Simulation summary

formula  system  functional  remark  phonon thermal conductivity at 200 K [W/(m K)]  phonon thermal conductivity at 400 K [W/(m K)]  phonon thermal conductivity at 600 K [W/(m K)]
β-SiC  Be-for-Si substitution, q = -2, n_def = 1 × 10²⁰ cm⁻³, no scattering by free carriers  PBEsol (partly with r2SCAN force constants) + T-matrix and Boltzmann transport  the same calculation in r2SCAN missed its lab check on dopants that give free carriers; the defect's scattering is probably a little low; the change in the bonds probably reaches beyond the atoms calculated  632  262  167